Calculated properties

Crystal & Symmetry & Theory & Result \\
\hline
GaPd$_{2}$Pt$_{5}$ & Pbam & r2SCAN meta-GGA & resistivity times mean free path along worst axis 15.1 ×10⁻¹⁶ Ω m² \\
BiNi$_{5}$Y$_{12}$ & Immm & r2SCAN meta-GGA & resistivity times mean free path along worst axis 40.9 ×10⁻¹⁶ Ω m²; spin polarisation of current 5 % \\
Nb$_{3}$TaZr & Cmcm & r2SCAN meta-GGA & resistivity times mean free path along worst axis 9.45 ×10⁻¹⁶ Ω m² \\
SrPtCd & Pnma & r2SCAN meta-GGA & resistivity times mean free path along worst axis 24.3 ×10⁻¹⁶ Ω m² \\